We ran HSE on an O-vacancy–2H complex near the interface of a Si4O5N2 overlayer on Si(001) (d_int = 0.6 Å (in Si, from interface #2)) (remark: one site in one model; shallow levels aren't counted; a nearby site is lower; a lower state of another sort isn't counted) and found that its charge state stable for all Fermi levels in the Si band gap is 0.00 e. We ran r²SCAN on an O atom (bonded to 1 Ga and 2 Zn; 3.94 Å from the defect) at interstitial H (charge -1; as a hydroxyl; nearest metals Ga at 2.3 Å, Ga at 2.5 Å, Ga at 2.5 Å, Zn at 3.0 Å and Zn at 3.5 Å) in non-crystalline Ga-Zn oxide of metal composition Ga:Zn = 1:2 (remark: such values missed their lab check; a learned potential made the glass; metals trap two of the electrons, and in HSE06 such forms are almost never as stable as charge +1) and found that its ¹⁷O quadrupolar coupling constant C_Q is 5.12 MHz and its asymmetry parameter η of the electric field gradient tensor is 0.66. When the gas-phase dissociative ionization e⁻ + Mo(CO)5(SMe2) → Mo(CO)5⁺ + Me2S + 2 e⁻ is calculated with PBE0-D3(BJ)//ωB97X-D3(BJ) (remark: not checked against measurements), the reaction threshold energy from thermochemistry at 0 K is 9.72 eV. We ran r²SCAN+rVV10 on the reaction Ta-O + CH3OH → Ta-OCH3 + H-O of one molecule with one Ta-O bond in Ta2O5 (amorphous) (at one 1.97 Å bond picked for a low transition state and for a low product, with the attacked Ta bonded to 6 O, and the leaving O to 2 Ta at an angle of 171° to the bond, before the molecule comes) (remark: a learned potential made the glass) and found that its net Bader charge of the tantalum atom under attack is 2.96 e and its Bader charge q(O) of the leaving atom is -1.18 e.